RuYO₃ [Pnma] by HSE06 -> magnetic moment 0.20 μB per atom
ZnPt₂Fe [P4/mmm], biaxial ε∥ = +2.4%, (001) plane by BLYP -> magnetic moment 0.87 μB per atom
Ir₃Co₃Cr₂ [Fmmm], +1.5% strain applied along the [100] axis by SOGGA (remark: doubtful) -> magnetic moment 0.07 μB per atom
InFe₂Ti₂ [P4/mbm] by PBEsol+SOC -> magnetic moment 0.49 μB per atom
SnMnTl₄F₁₂ [R3̄m], under 2 GPa by LDA -> magnetic moment 0.17 μB per atom
PbCoRhTi [R3m] by PBEsol -> magnetic moment 0.00 μB per atom
BiNi₂Mn [P4/mmm] by SOGGA11 -> magnetic moment 0.00 μB per atom
MnO2 [Pnnm] by PBEsol -> magnetic moment 0.00 μB per atom